VASP (PBEsol) predicts that ZnSe grown at 1000 °C (anion share 1) with Li at a doping level of 10^19 cm⁻³ has a log10 of the p-type carrier density in 1/cm³ of 18.70 and a chemical-potential supersaturation of -0.670 eV. VASP (PBEsol) predicts that MoSe2, doped with 10^15.8 cm⁻³ As, grown at 1100 °C with anion share 0.4 has a log10 of the p-type carrier density in 1/cm³ of 15.79 and a chemical-potential supersaturation of -1.30 eV. Our DFT code (r2SCAN) gives ZnTe, doped with 10^18.3 cm⁻³ P, grown at 625 °C with anion share 0.8 a log10 of the p-type carrier density in 1/cm³ of 18.26, an acceptor level E$_A$ of 0.0447 eV and a chemical-potential supersaturation of -0.265 eV. VASP (PBEsol with hybrid band edges) gives a 4H-SiC crystal grown in hydrogen (10^−1 bar, 2200 °C, anion share 0.5) with Al incorporated at 10^20.7 cm⁻³ and then heat-treated at 1200 °C (remark: hydrogen from H2 or its compound with the anion, whichever gives it the lower chemical potential) a log10 of the p-type carrier density in 1/cm³ of 18.03, a common logarithm of the solubility per cubic centimeter of 20.27 and a chemical-potential supersaturation of 0.329 eV. VASP (PBEsol) gives CdTe grown at 450 °C (anion share 1) with P at a doping level of 10^16.55 cm⁻³ a log10 of the p-type carrier density in 1/cm³ of 16.60, an acceptor level E$_A$ of 0.0498 eV, a common logarithm of the solubility per cubic centimeter of 14.88 and a chemical-potential supersaturation of 0.240 eV. VASP (PBEsol with hybrid band edges) predicts that CuI grown at 200 °C (anion share 0.6) with S at a doping level of 10^15 cm⁻³ has a log10 of the p-type carrier density in 1/cm³ of 18.38, a log₁₀ of the charge carried by compensating defects in e per cm³ of 16.63, a common logarithm of the solubility per cubic centimeter of 15.87 and a chemical-potential supersaturation of -0.0408 eV. VASP (PBEsol with hybrid band edges) predicts that boron-doped silicon with a dopant concentration of 10^19.8 cm⁻³, grown at 650 °C under a hydrogen partial pressure of 10^−2 bar and subsequently annealed at 375 °C has a log10 of the p-type carrier density in 1/cm³ of 19.80, an acceptor level E$_A$ of 0.0274 eV and a chemical-potential supersaturation of 0.456 eV. VASP (PBEsol with hybrid band edges) predicts that CuI:Li (40% CuBr, [Li] = 10^18.5 cm⁻³, growth temperature 275 °C, anion share 1) has a log10 of the p-type carrier density in 1/cm³ of 18.62 and a log₁₀ of the charge carried by compensating defects in e per cm³ of 17.98.